crystal & system & functional & remark & result \\
\hline
substrate-free HfO2 film 6 cation layers thick, cut parallel to the (100) plane of the monoclinic P21/c crystal & each surface carrying 3 added H2O per 27 Å² & r2SCAN+rVV10 & this method missed its lab check & specific surface energy (mean of both faces, relative to the crystal and free H2O at 0 K) -0.5 J m⁻²; integral adsorption energy per H2O, starting from the uncovered film (negative for exothermic uptake) -1.504 eV \\
bare amorphous InGaZnO4 & surface O atom (bonded to Ga, and to C of the adsorbate; 0.3 Å below the adsorbate-free surface's top heavy atom) beside reacted CF2 (split into CF (on Ga and O) and F (on Ga and Zn)), coverage 0.86 per nm² & PBEsol ΔSCF on r2SCAN+rVV10 geometries & its lab check passed, but had no case like this; one small patch, and a learned potential made the glass; other products may be lower; less sure, as electrons probably drifted into a level that the hole pulls down & O 1s core-level binding energy (CLBE, from the surface's pre-adsorption vacuum level, aligned to one measured peak) 539.72 eV; ΔEB(O 1s) relative to the substrate line 3.63 eV \\